crystal, symmetry, functional, result
CsHgN, C2/m, r²SCAN+rVV10, energy above the convex hull 54 meV atom⁻¹; atomisation energy per atom 2.34 eV atom⁻¹; DOS at EF 0.58 per eV per atom; unrenormalized Sommerfeld coefficient γ0 4.08 mJ/(mol K²); mass per unit volume 5.86 g/cm3; ΔEf with SOC -0.244 eV atom⁻¹
CsKEu₂I₆, Amm2, r²SCAN+rVV10, energy above the convex hull 53 meV atom⁻¹
CaNi₂(O₂)(PO₄)₂, Fddd, r²SCAN+U, energy above the convex hull 42 meV atom⁻¹; DOS at EF 0.25 per eV per atom; unrenormalized Sommerfeld coefficient γ0 8.8 mJ/(mol K²); mass per unit volume 3.85 g/cm3
Na₂CePaSe₄, P2/m, r²SCAN+rVV10, energy above the convex hull 31 meV atom⁻¹; DOS at EF 0.34 per eV per atom; unrenormalized Sommerfeld coefficient γ0 6.32 mJ/(mol K²)
Rb₃NiH₅, P4/mbm, r²SCAN, energy above the convex hull 17 meV atom⁻¹
CuNpI6, C2/m, r²SCAN+U+rVV10, energy above the convex hull 85 meV atom⁻¹
Sc4FeRh3, I4/mmm, r²SCAN, energy above the convex hull 70 meV atom⁻¹; atomisation energy per atom 5.41 eV atom⁻¹; DOS at EF 0.30 per eV per atom; unrenormalized Sommerfeld coefficient γ0 5.60 mJ/(mol K²); mass per unit volume 6.82 g/cm3
Hf₂Bi, I4/mmm, r²SCAN, energy above the convex hull 41 meV atom⁻¹; atomisation energy per atom 5.17 eV atom⁻¹; DOS at EF 0.62 per eV per atom; unrenormalized Sommerfeld coefficient γ0 4.38 mJ/(mol K²); mass per unit volume 13.73 g/cm3; ΔEf with SOC -0.141 eV atom⁻¹